DFT results

GaSc2AlN4 (Pmmm, #47) / rev-vdW-DF2 / hole mass (harmonic mean over directions): 0.290 m_e
Ba3Pt2AuAs3 (R32) / DFT-PBEsol / volume: 25.7 Å³ per atom
Bi2TeSe2 (C2/m, #12) / r²SCAN+D3(BJ) / density: 7.515 g/cm³ / mean distance to the nearest neighbour: 2.926 Å / lattice constant a: 20.39 Å / lattice constant b: 4.223 Å / lattice constant c: 7.295 Å / β of the conventional cell: 98.11 °; vs measured: Bi2TeSe2 (tetradymite structure, R-3m): density = 7.94 g/cm³ (from X-ray cell)
Cu2Au2Ag (C2/c, #15), +1.5% (001) biaxial strain / r²SCAN+SOC / theoretical band gap: 0.00 eV
TcAgF6 (R-3, #148) / DFT-r2SCAN / bulk modulus: 20 GPa
6H-SiC (P63mc), +2% biaxial strain in the (11-20) plane / DFT-r2SCAN / lowest optical phonon at the zone centre (negative if imaginary): 144.3 cm⁻¹ / mean electronic relative permittivity: 6.714 / long-wavelength refractive index (mean over directions): 2.591; vs measured: unstrained SiC (6H, P63mc): electronic permittivity = 6.7 (300 K), refractive index = 2.58
TaPt2 (Cmcm), +1.5% uniaxial strain along [100] / optB88-vdW / density of states within about 0.2 eV of the Fermi level: 0.421 states/eV per atom / energy relative to the unstrained cell: 3.316 meV/atom / uniaxial stress, positive in tension: 4.315 GPa
Mg4Co (I4/m, #87) / SevenNet-l3i5 (machine-learned potential) / shear modulus (Hill average): 13.27 GPa / Young's modulus (Hill average): 35.95 GPa / elastic constant C11: 50.94 GPa / elastic constant C12: 28.55 GPa / elastic constant C13: 37.67 GPa / elastic constant C33: 78.23 GPa
MoPt2S6 (C2/m, #12) / rVV10 / volume: 20.4 Å³ per atom
AuAg4In (Pm, #6) / AM05 / density of states within about 0.4 eV of the Fermi level: 0.276 states/eV per atom
Sc2ZrN2 (R-3m, #166) / rVV10 / volume: 14.7 Å³ per atom
Sn3PbSi2 (Imm2, #44) / DFT (LDA) / density of states within about 0.2 eV of the Fermi level: 0.032 states/eV per atom / shear modulus (Hill average): 33.09 GPa / Young's modulus (Hill average): 82.56 GPa / Poisson's ratio (Hill average): 0.248 / longitudinal speed of sound in a polycrystal: 4.062 km/s / transverse speed of sound in a polycrystal: 2.353 km/s
Zr4Ta4HgAu3 (I4mm, #107) / MACE-MPA-0 (machine-learned potential) / formation energy: -0.25 eV per atom
Sc4TiO8 (C2/m, #12), +1.5% (010) biaxial strain / r²SCAN-L / volume: 12.5 Å³ per atom
Cd2HgS2Te (Imm2, #44), -1.5% (010) biaxial strain / DFT-PBEsol / lowest optical phonon at the zone centre (negative if imaginary): 28.32 cm⁻¹
Ca3Ag2Cu (Cmmm, #65) / DFT-PBEsol / longitudinal speed of sound in a polycrystal: 3.790 km/s / transverse speed of sound in a polycrystal: 2.020 km/s / elastic Debye temperature: 235.7 K
FeNiPt8 (P2/m, #10) / DFT-HSE06 / theoretical band gap: 0.00 eV
LiRbKAs (F-43m) / DFT-PBEsol / formation energy: -0.09 eV per atom
Na2LiSbSe4 (I-4, #82) / DFT-r2SCAN / formation energy: -0.88 eV per atom
MgCdPb2N4 (I-4, #82) / DFT-HSE06 / theoretical smallest direct gap: 0.255 eV
ordered Sn0.5Ge0.25Si0.25 (C2, #5), +1.2% [100] uniaxial strain / DFT-PBEsol / volume: 27.6 Å³ per atom
In2Al2PAs3 (P-4m2, #115) / DFT-HSE06 / formation energy: -0.48 eV per atom
Ca2MgCd3Sb4 (Cm, #8) / DFT-PBEsol / density: 5.535 g/cm³ / mean distance to the nearest neighbour: 2.923 Å / lattice constant a: 16.98 Å / lattice constant b: 4.642 Å / lattice constant c: 8.015 Å / β of the conventional cell: 118.1 °
HgZn3SeTe3 (Pmm2) / HISS+SOC / theoretical smallest direct gap: 1.408 eV / hole mass (harmonic mean over directions): 0.205 m_e / shear modulus (Hill average): 24.82 GPa / Young's modulus (Hill average): 64.35 GPa / Poisson's ratio (Hill average): 0.296 / longitudinal speed of sound in a polycrystal: 3.687 km/s